First-principles data

## Ca2HgB2O6 (R-3m)
PBEsol results
remark: doubtful
hole eff. mass (directional harmonic avg.): 1.274 m_e

## ordered Ga0.5Al0.5P0.75As0.25 (Pm), +3.6% equibiaxial strain in (100)
rSCAN results
hole eff. mass (directional harmonic avg.): 0.255 m_e
E(ε) − E(0): 31.30 meV atom⁻¹
average in-plane normal stress (+ tensile, − compressive): 6.287 GPa

## rubidium potassium indium fluoride (Rb2KInF6) (Fm-3m)
optB88-vdW results
hole eff. mass (directional harmonic avg.): 2.163 m_e

## potassium lithium vanadium sulfide (K2LiVS4) (Fddd), -2% equibiaxial strain in (001)
r2SCAN+rVV10 results
hole eff. mass (directional harmonic avg.): 1.645 m_e